Simulation summary

We ran r2SCAN+rVV10 with PBEsol's Born charges and ε∞ on TiO2 in the rutile structure with Al on 2 of the Ti sites and 1 O site left vacant in 16 formula units (coherent (110) epitaxy on MoO2, most stable of the configurations tested, C2, ideal rutile setting with a ≤ b, single-domain state at 0 K, strain held fixed) (remark: this method missed its lab check; the rutile cell can't hold a distortion that may lower it; functionals disagree on whether it's polar; for one orientation of the dopants; undoped rutile TiO2 comes out much too soft) and found that its lowest principal static permittivity is 53.2, its middle principal static permittivity is 254 and its highest principal static permittivity is 850.

When (Sc, F) co-substituted perovskite CaTiO3 (1 Sc on Ti sites and 1 F on O sites per 8 formula units) (most favorable arrangement found, cell and ions relaxed, space group P1, pseudo-cubic axes with a ≤ b ≤ c, monodomain fixed-strain response at 0 K) is calculated with DFT-LDA (remark: the same calculation in r2SCAN+rVV10 missed its lab check; functionals disagree on how polar it is; the cell is polar, so this may be a frozen ferroelectric's response; r2SCAN+rVV10 overestimates undoped CaTiO3's permittivity), the lowest principal static permittivity is 105, the middle principal static permittivity is 171 and the highest principal static permittivity is 242.

When a rutile TiO2 supercell (8 formula units) with 1 Be and 2 Sb substituting for Ti atoms (lowest-energy configuration found, relaxed to zero stress, space group P1, ideal rutile axes with a ≤ b, single domain at 0 K and constant strain) is calculated with r2SCAN+rVV10 with PBEsol's Born charges and ε∞ (remark: this method missed its lab check; the rutile cell is partly reconstructed; the cell is polar, so this may be a frozen ferroelectric's response; undoped rutile TiO2 comes out much too soft), the lowest principal static permittivity is 23.3, the middle principal static permittivity is 37.2 and the highest principal static permittivity is 48.6.

We ran r2SCAN+rVV10 with PBEsol's Born charges and ε∞ on anatase TiO2 with 2 Gd for Ti and 1 O vacancy in 16 formula units (lowest arrangement found, stress-free, space group P1, the ideal anatase cell's axes a ≤ b, single domain at 0 K and fixed strain) (remark: this method missed its lab check; the anatase cell is probably only metastable; the cell is polar, so this may be a frozen ferroelectric's response) and found that its lowest principal static permittivity is 20.9, its middle principal static permittivity is 36.1 and its highest principal static permittivity is 49.2.

When Zr-substituted rutile TiO2 (1 Zr_Ti per 8-f.u. cell) (coherent (110) epilayer on MoO2, Cm symmetry, axes referred to the ideal rutile cell, a ≤ b, monodomain, constant-strain response at 0 K) is calculated with r2SCAN+rVV10 with PBEsol's Born charges and ε∞ (remark: this method missed its lab check; for one orientation of the dopants; the cell is polar, so this may be a frozen ferroelectric's response; undoped rutile TiO2 comes out much too soft), the lowest principal static permittivity is 31.8, the middle principal static permittivity is 72.2 and the highest principal static permittivity is 75.4.

When La/Ta co-substituted anatase TiO2 with 1 La and 1 Ta on the Ti sublattice per 8 f.u. (most stable ordering identified (P1), optimized at zero stress, undistorted anatase axes labeled so that a ≤ b, single-domain state at 0 K and fixed strain) is calculated with r2SCAN+rVV10 with PBEsol's Born charges and ε∞ (remark: this method missed its lab check; the cell is polar, so this may be a frozen ferroelectric's response), the lowest principal static permittivity is 24.8, the middle principal static permittivity is 44.4 and the highest principal static permittivity is 56.1.

When Ga-doped rutile TiO2 with 1 Ga replacing Ti and 1 interstitial Li per 8 formula units (lowest arrangement found, stress-free, space group P-1, the ideal rutile cell's axes a ≤ b, single domain at 0 K and fixed strain) is calculated with r2SCAN+rVV10 with PBEsol's Born charges and ε∞ (remark: this method missed its lab check; a very soft mode makes the permittivity uncertain along one axis; functionals disagree over twofold along one direction; undoped rutile TiO2 comes out much too soft), the lowest principal static permittivity is 107, the middle principal static permittivity is 143 and the highest principal static permittivity is 235.

When anatase TiO2 with 1 Ca for Ti and 2 Ta for Ti in 16 formula units (lowest arrangement found, stress-free, space group P1, the ideal anatase cell's axes a ≤ b, single domain at 0 K and fixed strain) is calculated with DFT-LDA (remark: the same calculation in r2SCAN+rVV10 missed its lab check; the cell is polar, so this may be a frozen ferroelectric's response), the lowest principal static permittivity is 24.9, the middle principal static permittivity is 53.2 and the highest principal static permittivity is 84.9.

When Ca2TiO4 (Ruddlesden-Popper) ((001) film at -2% biaxial strain, space group Pbca, the ideal Ruddlesden-Popper cell's axes a ≤ b, single domain at 0 K and fixed strain) is calculated with DFT (PBEsol) (remark: the same calculation in r2SCAN+rVV10 missed its lab check), the lowest principal static permittivity is 20.0, the middle principal static permittivity is 58.3 and the highest principal static permittivity is 78.1.

We ran DFT-LDA on perovskite SrTiO3 with 4 Ca for Sr in 8 formula units (one quasi-random cell, (001) film clamped to the lattice of SrRuO3, space group Pm, pseudocubic axes a ≤ b, single domain at 0 K and fixed strain) (remark: the same calculation in r2SCAN+rVV10 missed its lab check; the perovskite cell's tilts and polarity may come from its cation order; for one orientation of the dopants; the cell is polar, so this may be a frozen ferroelectric's response; omits the quantum motion that keeps real SrTiO3 non-polar) and found that its lowest principal static permittivity is 37.2, its middle principal static permittivity is 81.0 and its highest principal static permittivity is 164.

When rutile TiO2 with 4 La for Ti and 2 O vacancies in 8 formula units (lowest arrangement found, stress-free, space group Cc, the ideal rutile cell's axes a ≤ b, single domain at 0 K and fixed strain) is calculated with DFT-LDA (remark: the same calculation in r2SCAN+rVV10 missed its lab check; the rutile cell is probably only metastable; the rutile cell is partly reconstructed; undoped rutile TiO2 comes out much too soft), the lowest principal static permittivity is 18.3, the middle principal static permittivity is 18.5 and the highest principal static permittivity is 28.7.

When Ge-doped BaTiO3 perovskite (1 Ge replacing Ti per 8 f.u.) (fully relaxed, space group R3m, pseudocubic a ≤ b ≤ c, single-domain response at constant strain, 0 K) is calculated with r2SCAN+rVV10 with PBEsol's Born charges and ε∞ (remark: this method missed its lab check; the cell is polar, so this may be a frozen ferroelectric's response), the lowest principal static permittivity is 48.0, the middle principal static permittivity is 75.8 and the highest principal static permittivity is 75.8.

When rutile TiO2 with 1 Al for Ti and 1 Sb for Ti in 16 formula units (lowest arrangement found, stress-free, space group Fmm2, the ideal rutile cell's axes a ≤ b, single domain at 0 K and fixed strain) is calculated with r2SCAN+rVV10 with PBEsol's Born charges and ε∞ (remark: this method missed its lab check; functionals disagree over twofold along one direction; the cell is polar, so this may be a frozen ferroelectric's response; undoped rutile TiO2 comes out much too soft), the lowest principal static permittivity is 164, the middle principal static permittivity is 180 and the highest principal static permittivity is 266.

We ran DFT-LDA on GdScO3 in its perovskite form (film with -1% equibiaxial strain in the (001) plane, P21/m symmetry, axes apc ≤ bpc, monodomain, cell fully clamped, 0 K) (remark: not checked against measurements) and found that its lowest principal static permittivity is 20.4, its middle principal static permittivity is 25.4 and its highest principal static permittivity is 25.4.

When BaZrO3 in its perovskite form ((111)-oriented film under +2% biaxial strain, space group R-3c, pseudocubic axes with a ≤ b ≤ c, single domain, 0 K, constant strain) is calculated with DFT (PBEsol) (remark: not checked against measurements), the lowest principal static permittivity is 62.4, the middle principal static permittivity is 76.4 and the highest principal static permittivity is 76.4.

When rutile TiO2 with 2 Al for Ti and 1 O vacancy in 16 formula units (lowest arrangement found, (110) film at +1% biaxial strain, space group Cm, the ideal rutile cell's axes a ≤ b, single domain at 0 K and fixed strain) is calculated with DFT-LDA (remark: the same calculation in r2SCAN+rVV10 missed its lab check; the rutile cell can't hold a distortion that may lower it; for one orientation of the dopants; the cell is polar, so this may be a frozen ferroelectric's response; undoped rutile TiO2 comes out much too soft), the lowest principal static permittivity is 65.0, the middle principal static permittivity is 106 and the highest principal static permittivity is 202.